DFT results

compound  case  theory  remark  result
reaction Ir(Me-amd)(CO)2* → Ir(CH3NC(CH3)NCH2)(CO)2* + H* on Ir(111) precovered with 1.9 Me-amd per nm²  1.61 nm² cell, Me-amd: N,N'-dimethylacetamidinate  rev-vdW-DF2  this method missed its lab check on clean surfaces' barriers  E$_a$ from the adsorbed reactant 0.59 eV; apparent activation barrier, referenced to the gas-phase reactant -2.53 eV; E$_{TS}$(covered) − E$_{TS}$(clean), both relative to the gas phase 0.39 eV
reaction MoO2(acac)2* → MoO2(CH3C(O)CC(CH3)O)(acac)* + H* on Mo(110) precovered with 1.1 acac per nm²  1.75 nm² cell, acac: acetylacetonate  optB88-vdW//rev-vdW-DF2  the same calculation in rev-vdW-DF2 missed its lab check on clean surfaces' barriers; the program warned about an electronic state; the barrier may be far too high, as the path may not begin at the reactant's lowest pose; the search may have missed a lower arrangement of the layer  E$_a$ from the adsorbed reactant 0.90 eV
splitting of Si$_2$H$_6$* into 2 SiH$_3$* on the ruthenium (0001) facet bearing an acetylacetonate (acac) adlayer of 2.5 ligands per nm²  1.59 nm² cell, acac: acetylacetonate  r2SCAN+rVV10//rev-vdW-DF2  the same calculation in rev-vdW-DF2 missed its lab check on clean surfaces' barriers; an adsorbate has partly split; an adsorbed state may be short-lived; it may split as it lands  E$_a$ from the adsorbed reactant 0.91 eV
decomposition of adsorbed Al(CH$_3$)$_3$ to adsorbed Al(CH$_3$)$_2$ and adsorbed CH$_3$ on the Rh(100) surface  -  optB88-vdW//rev-vdW-DF2  the same calculation in rev-vdW-DF2 missed its lab check; it probably has a faster way to split  E$_a$ from the adsorbed reactant 0.01 eV; apparent activation barrier, referenced to the gas-phase reactant -2.19 eV